First-principles data

| compound | symmetry | functional | result |
|---|---|---|---|
| TlTaS4 | #15 | r²SCAN+rVV10 | nearest neighbours (S–S) 2.07 Å; nearest neighbours (Ta–S) 2.41 Å; nearest neighbours (Tl–S) 3.16 Å |
| C16H14N8S2 | #14 | r²SCAN+rVV10 | nearest neighbours (C–H) 1.08 Å; nearest neighbours (N–N) 1.29 Å; nearest neighbours (C–N) 1.33 Å; nearest neighbours (C–C) 1.38 Å; nearest neighbours (C–S) 1.73 Å |
| Rb2LaYTe4 | #10 | r²SCAN+rVV10 | nearest neighbours (Y–Te) 3.12 Å; nearest neighbours (La–Te) 3.22 Å; nearest neighbours (Rb–Te) 3.59 Å |
| Sc4Pt2Al | #166 | r²SCAN | nearest neighbours (Sc–Pt) 2.76 Å; nearest neighbours (Sc–Al) 2.89 Å |
| Nb2PdCu | #123 | r²SCAN | nearest neighbours (Nb–Nb) 2.75 Å; nearest neighbours (Pd–Cu) 2.75 Å |
| Zr2IrCu | #225 | r²SCAN | nearest neighbours (Zr–Cu) 2.84 Å; nearest neighbours (Zr–Ir) 2.84 Å |
| LaYMg6 | #187 | r²SCAN | nearest neighbours (Mg–Mg) 3.23 Å; nearest neighbours (Y–Mg) 3.30 Å; nearest neighbours (La–Mg) 3.33 Å |
| Ca2SnSe3 | #71 | r²SCAN+rVV10 | nearest neighbours (Ca–Se) 2.96 Å; nearest neighbours (Sn–Se) 2.97 Å |
| RbLaZnS3 | #63 | r²SCAN+rVV10 | nearest neighbours (Zn–S) 2.30 Å; nearest neighbours (La–S) 2.87 Å; nearest neighbours (Rb–S) 3.37 Å |
| Y4In3 | R-3 | r²SCAN | nearest neighbours (Y–In) 3.18 Å; nearest neighbours (Y–Y) 3.31 Å |
| Zr2Ti4Zn3C3 | #15 | r²SCAN | nearest neighbours (Ti–C) 2.09 Å; nearest neighbours (Zr–C) 2.31 Å; nearest neighbours (Zn–Zn) 2.70 Å |
| ScPt2Si3 | #12 | r²SCAN | nearest neighbours (Pt–Si) 2.31 Å; nearest neighbours (Sc–Pt) 3.00 Å |